DFT results

low-density amorphous InGaZnO4 (5.24 g/cm³), Zn atom (neighbours O at 1.87, 1.91 and 1.93 Å; nearest metal Ga at 3.16 Å; 2.49 Å from the defect) at interstitial H (charge 0; as H on metal; nearest metals Zn at 1.7 Å, In at 2.2 Å, Zn at 2.5 Å, Ga at 2.8 Å and In at 3.1 Å) by LAK on r2SCAN geometries (remark: a learned potential made the glass; the structure isn't a minimum in HSE06; this form is never the stable one in HSE06) => net s spin on the atom (in its PAW sphere) -0.002 electrons, net p spin on the atom (in its PAW sphere) -0.002 electrons, net d spin on the atom (in its PAW sphere) 0.003 electrons